| Formula | Space group | System | Functional | Result |
|---|---|---|---|---|
| In1 Mo1 O3 | R32 | start: HSE06 | spin-polarised G0W0@HSE06 (with PBEsol+U's spin-orbit coupling added) | SOC-corrected G₀W₀ bandgap (HSE06 starting point) 2.30 eV; splitting between majority- and minority-spin CBMs (HSE06-based G0W0, SOC included) 0.00 eV; offset of the lowest unoccupied d level above the conduction band edge from HSE06-based G₀W₀ including spin-orbit coupling 1.31 eV |
| FeVO3 | R-3 | start: HSE06 | spin-polarised G0W0@HSE06 (with r2SCAN+U's spin-orbit coupling added) | SOC-corrected G₀W₀ bandgap (HSE06 starting point) 1.63 eV; splitting between majority- and minority-spin CBMs (HSE06-based G0W0, SOC included) 1.92 eV; offset of the lowest unoccupied d level above the conduction band edge from HSE06-based G₀W₀ including spin-orbit coupling 0.00 eV |
| Be1 Cu2 O4 | Fd-3m | start: HSE06 | spin-polarised G0W0@HSE06 (with r2SCAN+U's spin-orbit coupling added) | SOC-corrected G₀W₀ bandgap (HSE06 starting point) 2.49 eV; splitting between majority- and minority-spin CBMs (HSE06-based G0W0, SOC included) 5.02 eV; offset of the lowest unoccupied d level above the conduction band edge from HSE06-based G₀W₀ including spin-orbit coupling 0.00 eV |
| Fe1 Mg1 O4 V1 | Imma | start: HSE06 | spin-polarised G0W0@HSE06 (with r2SCAN+U's spin-orbit coupling added) | SOC-corrected G₀W₀ bandgap (HSE06 starting point) 2.44 eV; splitting between majority- and minority-spin CBMs (HSE06-based G0W0, SOC included) 1.20 eV; offset of the lowest unoccupied d level above the conduction band edge from HSE06-based G₀W₀ including spin-orbit coupling 0.00 eV |
| Fe2 Ge1 Ni3 O8 | R-3m | start: HSE06 | spin-polarised G0W0@HSE06 (with r2SCAN+U's spin-orbit coupling added) | SOC-corrected G₀W₀ bandgap (HSE06 starting point) 3.72 eV; splitting between majority- and minority-spin CBMs (HSE06-based G0W0, SOC included) 0.49 eV |
| Cs1 O2 Ti1 | I-42d | start: HSE06 | spin-polarised G0W0@HSE06 (with PBEsol+U's spin-orbit coupling added) | SOC-corrected G₀W₀ bandgap (HSE06 starting point) 2.49 eV; splitting between majority- and minority-spin CBMs (HSE06-based G0W0, SOC included) 0.00 eV; offset of the lowest unoccupied d level above the conduction band edge from HSE06-based G₀W₀ including spin-orbit coupling 0.00 eV |
| Fe2 Mg6 Ni3 O12 | C2/m | start: HSE06 | spin-polarised G0W0@HSE06 (with r2SCAN+U's spin-orbit coupling added) | SOC-corrected G₀W₀ bandgap (HSE06 starting point) 4.13 eV; splitting between majority- and minority-spin CBMs (HSE06-based G0W0, SOC included) 2.05 eV; offset of the lowest unoccupied d level above the conduction band edge from HSE06-based G₀W₀ including spin-orbit coupling 0.00 eV |
| Mn1 Mo1 O6 Y2 | P21/c | start: HSE06 | spin-polarised G0W0@HSE06 (with r2SCAN+U's spin-orbit coupling added) | SOC-corrected G₀W₀ bandgap (HSE06 starting point) 2.10 eV; splitting between majority- and minority-spin CBMs (HSE06-based G0W0, SOC included) 0.60 eV; offset of the lowest unoccupied d level above the conduction band edge from HSE06-based G₀W₀ including spin-orbit coupling 0.00 eV |
| La2CuFeO6 | R-3 | start: HSE06 | spin-polarised G0W0@HSE06 (with PBEsol+U's spin-orbit coupling added) | SOC-corrected G₀W₀ bandgap (HSE06 starting point) 1.86 eV; splitting between majority- and minority-spin CBMs (HSE06-based G0W0, SOC included) 1.70 eV; offset of the lowest unoccupied d level above the conduction band edge from HSE06-based G₀W₀ including spin-orbit coupling 0.00 eV |